First-principles data

r2SCAN on HSE06 geometries run on corundum (alumina), La_Al, charge +2, spin 1, about C1 symmetry, nucleus: O with 3 Al at 1.87 to 1.95 Å, 1 O at 2.12 Å and 1 La at 2.22 Å, 2.12 Å from the atom with the most spin (remark: in a test radical the isotropic part was over 25% off the all-electron value) finished: isotropic ¹⁷O hyperfine coupling a = -38.5 MHz, axial ¹⁷O hyperfine coupling b (A∥ = a + 2b) = -26.7 MHz
DD-PBE0 on HSE06 geometries run on quartz (silica) (P3₂21), (V_O + V_O) complex, charge -1, spin 1/2, about C2 symmetry, nucleus: O with 2 Si at 1.61 to 1.67 Å, 3.61 Å from the atom with the most spin, mean of 2 alike finished: isotropic ¹⁷O hyperfine coupling a = -5.13 MHz, axial ¹⁷O hyperfine coupling b (A∥ = a + 2b) = -0.92 MHz, quadrupole coupling eQVzz/h of ¹⁷O = -5.82 MHz, net spin on the atom (in its Voronoi cell) = 0.005 electrons
PBEsol on HSE06 geometries run on monoclinic HfO2 (P21/c), vacancy of Hf next to a vacancy of O, charge -1, spin 1/2, on the O site with 3 Hf at a mean 2.08 Å, about C1 symmetry, nucleus: O with 2 Hf at 1.93 to 1.98 Å, 2.79 Å from the atom with the most spin (remark: this charge is never the stable one) finished: isotropic ¹⁷O hyperfine coupling a = -11.5 MHz, axial ¹⁷O hyperfine coupling b (A∥ = a + 2b) = -11.9 MHz, quadrupole coupling eQVzz/h of ¹⁷O = 1.46 MHz, net spin on the atom (in its Voronoi cell) = 0.077 electrons
DD-PBE0 on HSE06 geometries run on HZO (Pc), Nᵢ, polar orthorhombic phase, Hf and Zr in alternate (001) planes, charge +2, spin 1/2, about C1 symmetry, nucleus: O with 1 N at 1.37 Å, 2 Hf at 2.25 to 2.27 Å and 1 Zr at 2.54 Å, 1.37 Å from the atom with the most spin finished: isotropic ¹⁷O hyperfine coupling a = -17.3 MHz, axial ¹⁷O hyperfine coupling b (A∥ = a + 2b) = -20.2 MHz, quadrupole coupling eQVzz/h of ¹⁷O = -12.4 MHz, net spin on the atom (in its Voronoi cell) = 0.106 electrons